Computed values

BeNi2Si (space group P4/mmm) / r²SCAN / lattice constant a: 2.750 Å / lattice constant c: 5.192 Å